Within r2SCAN meta-GGA, a (111) slab of TiVTc2 (Fm-3m) is found to have a surface energy of 3.18 J/m².
The (110) surface of Ge4SiSe6 (Cc) was studied in r2SCAN+rVV10, where its surface energy equals 0.31 J/m².
Within r2SCAN meta-GGA, a (100) slab of Rh2InTe (P21/c) is found to have a surface energy of 0.93 J/m².
A (001) slab of ScReAl (Cmcm) was studied in r2SCAN meta-GGA, where its surface energy equals 1.98 J/m².
The (001) surface of C2H4O2SeS (Pc) was studied in r2SCAN+rVV10, where its surface energy equals 0.23 J/m².
Within r2SCAN meta-GGA, a (001) slab of chalcopyrite ZnSnAs2 is found to have a surface energy of 0.74 J/m².
Within r2SCAN+U+rVV10, a (021) slab of CoPt3O6 (Cmmm) is found to have a surface energy of 1.62 J/m².
A (151) slab of Sc5Si6 (Cmmm) was studied in r2SCAN meta-GGA, where its surface energy equals 1.23 J/m².
Within r2SCAN meta-GGA, a (111) slab of Nb3Ir (Pm-3n) is found to have a surface energy of 2.86 J/m².
A (10-11) slab of PdGe64 (R-3m) was studied in r2SCAN meta-GGA, where its surface energy equals 1.03 J/m².
A (331) slab of C15 Laves phase BaPd2 (Fd-3m) was studied in r2SCAN meta-GGA, where its surface energy equals 0.91 J/m².
The (130) surface of Hf3ZnN (Cmcm) was studied in r2SCAN meta-GGA, where its surface energy equals 1.95 J/m².
Within r2SCAN+rVV10, a (001) slab of BaIrSi (P4/nmm) is found to have a surface energy of 0.32 J/m².
Within r2SCAN meta-GGA, a (-111) slab of CaMg15Cd8Te8Se16 (P1) is found to have a surface energy of 0.37 J/m².
Within r2SCAN meta-GGA, the (132) surface of Zr2Ni3Ga5 (Cmc21) (no spin) is found to have a surface energy of 1.59 J/m².
Within r2SCAN meta-GGA, a (011) slab of Aurivillius-phase SrBi2Ta2O9 (Cmc21) is found to have a surface energy of 1.09 J/m².
A (001) slab of NaRh4As3 (P4/mmm) was studied in r2SCAN meta-GGA, where its surface energy equals 0.50 J/m².
Within r2SCAN meta-GGA, a (100) slab of Ca3Pd2Ga9 (Immm) is found to have a surface energy of 1.04 J/m².
Within r2SCAN meta-GGA, the (10-13) surface of MgPtCd (P63/mmc) is found to have a surface energy of 1.09 J/m².
The (10-14) surface of Pt9Ag17Si (R3m) was studied in r2SCAN meta-GGA, where its surface energy equals 1.28 J/m².
Within r2SCAN meta-GGA, the (001) surface of Nb2Pt (P42/mnm) is found to have a surface energy of 2.50 J/m².
A (001) slab of Pb5Bi4 (P21/m) was studied in r2SCAN+rVV10 (remark: perhaps lowered by a distortion), where its surface energy equals 0.43 J/m².
The (21-31) surface of Sr3Ga2O6 (R-3) was studied in r2SCAN meta-GGA (remark: may be polar), where its surface energy equals 1.03 J/m².
A (021) slab of Ca2Au3As (Cmce) was studied in r2SCAN meta-GGA, where its surface energy equals 0.73 J/m².